DFT (r2SCAN) gives Hg2Mo2O7 in P-1, no. 2 an average vibrational frequency of the mercury atoms of 83 cm⁻¹, an average vibrational frequency of the molybdenum atoms of 277 cm⁻¹ and an average vibrational frequency of the oxygen atoms of 436 cm⁻¹.
DFT (r2SCAN) gives Pt2Si in I4/mmm, no. 139 an average vibrational frequency of the platinum atoms of 124 cm⁻¹ and an average vibrational frequency of the silicon atoms of 323 cm⁻¹.
r2SCAN+rVV10 gives In4Sb3As in P-43m an average vibrational frequency of the indium atoms of 115 cm⁻¹, an average vibrational frequency of the antimony atoms of 124 cm⁻¹ and an average vibrational frequency of the arsenic atoms of 161 cm⁻¹.
r2SCAN+rVV10 gives Sc2Te3 in Immm, no. 71 a phonon band centre of 131 cm⁻¹, a Debye temperature from the first moment of the phonon density of states of 251 K, a maximum phonon gap of 12 cm⁻¹, a zero-point energy correction of 24.4 meV atom⁻¹ and a c_v at 298 K of 0.254 kJ/(kg K).
DFT (r2SCAN) predicts that NaGe3P3 in Pmc21 has an average vibrational frequency of the sodium atoms of 133 cm⁻¹, an average vibrational frequency of the germanium atoms of 179 cm⁻¹ and an average vibrational frequency of the phosphorus atoms of 288 cm⁻¹.
r2SCAN+rVV10 gives C2H12F6N2Si in Pnnm, no. 58 an average vibrational frequency of the nitrogen atoms of 705 cm⁻¹, an average vibrational frequency of the hydrogen atoms of 1741 cm⁻¹, an average vibrational frequency of the silicon atoms of 556 cm⁻¹, an average vibrational frequency of the carbon atoms of 711 cm⁻¹ and an average vibrational frequency of the fluorine atoms of 338 cm⁻¹.
r2SCAN+rVV10 gives cubic perovskite CsCdCl3 an average vibrational frequency of the cesium atoms of 53 cm⁻¹, an average vibrational frequency of the cadmium atoms of 108 cm⁻¹ and an average vibrational frequency of the chlorine atoms of 136 cm⁻¹.
r2SCAN+rVV10 predicts that C3H5LiO2 in P2_1/c, no. 14 has an average vibrational frequency of the lithium atoms of 435 cm⁻¹, an average vibrational frequency of the hydrogen atoms of 1634 cm⁻¹, an average vibrational frequency of the carbon atoms of 830 cm⁻¹ and an average vibrational frequency of the oxygen atoms of 497 cm⁻¹.
DFT (r2SCAN) predicts that τ-Co20Al3B6 has an average vibrational frequency of the cobalt atoms of 225 cm⁻¹, an average vibrational frequency of the aluminum atoms of 274 cm⁻¹ and an average vibrational frequency of the boron atoms of 509 cm⁻¹.
DFT (r2SCAN) gives AgSn4(PO4)6 in P-1 a phonon band centre of 488 cm⁻¹, a Debye temperature from the first moment of the phonon density of states of 936 K, a maximum phonon gap of 244 cm⁻¹, a zero-point energy correction of 90.8 meV atom⁻¹ and a c_v at 298 K of 0.496 kJ/(kg K).
r2SCAN+U gives FeP2O7 in P21/m an average vibrational frequency of the iron atoms of 200 cm⁻¹, an average vibrational frequency of the phosphorus atoms of 558 cm⁻¹ and an average vibrational frequency of the oxygen atoms of 480 cm⁻¹.
DFT (r2SCAN) gives β-MoGe2 in I4/mmm, no. 139 an average vibrational frequency of the molybdenum atoms of 195 cm⁻¹ and an average vibrational frequency of the germanium atoms of 185 cm⁻¹.